FeP4 (iron phosphide) in C2/c, No. 15
functional: r²SCAN
CBM effective mass: 0.83 mₑ

LiBrCl4 in P-1, No. 2
functional: r²SCAN+rVV10
CBM effective mass: 0.58 mₑ

CuWO4 (copper tungsten oxide) in P-1, No. 2
functional: r²SCAN
CBM effective mass: 21.00 mₑ

C8H4F4N2O4 in C2/c
functional: r²SCAN+rVV10
CBM effective mass: 8.20 mₑ

SnNiTeO6 in P-31c, No. 163
functional: r²SCAN+U
CBM effective mass: 0.31 mₑ

Na2Mo4O13 (sodium molybdenum oxide) in P-1, No. 2
functional: r²SCAN
CBM effective mass: 1.90 mₑ

Ba2SrReO6 (barium strontium rhenium oxide) in R-3, No. 148
functional: r²SCAN
CBM effective mass: 2.50 mₑ

Sr4Zr4O11 (strontium zirconium oxide) in P1, No. 1
functional: r²SCAN
CBM effective mass: 1.10 mₑ

Na2SnIr2S6 in C2/m
functional: r²SCAN
CBM effective mass: 2.50 mₑ

RbScF4 (rubidium scandium fluoride) in Cmcm, No. 63
functional: r²SCAN
CBM effective mass: 2.00 mₑ

KAg5Cl8 in P-1
functional: r²SCAN+rVV10
CBM effective mass: 2.50 mₑ

CsPb2GaF8 (cesium lead gallium fluoride) in P-1, No. 2
functional: r²SCAN
CBM effective mass: 0.69 mₑ

alpha-Mn2GeO4
functional: r²SCAN+U
CBM effective mass: 0.38 mₑ

AlMgLa3SrO8 in Amm2, No. 38
functional: r²SCAN
CBM effective mass: 0.61 mₑ

NaTmGeO4 in Pnma
functional: r²SCAN
CBM effective mass: 0.44 mₑ

Cs2Am(AsO4)2 in I41/amd
functional: r²SCAN
CBM effective mass: 9.80 mₑ

CaO2 (calcium oxide) in Pna2_1, No. 33
functional: r²SCAN
CBM effective mass: 2.50 mₑ

C13H9ClN2O2S in P-1, No. 2
functional: r²SCAN+rVV10
CBM effective mass: 6.40 mₑ

Na2InPuI6 (sodium indium plutonium iodide) in R3, No. 146
functional: r²SCAN+rVV10
CBM effective mass: 20.00 mₑ

LiUBr6 in C2
functional: r²SCAN+rVV10
CBM effective mass: 31.00 mₑ

Sr5CaO6 (strontium calcium oxide) in C2/m, No. 12
functional: r²SCAN
CBM effective mass: 0.53 mₑ

C15H9I2N in P-1, No. 2
functional: r²SCAN+rVV10
CBM effective mass: 6.50 mₑ

C15H11NO2 in P21
functional: r²SCAN+rVV10
CBM effective mass: 4.70 mₑ

C24H16FeN10Se2 in P-1, No. 2
functional: r²SCAN+rVV10
CBM effective mass: 3.70 mₑ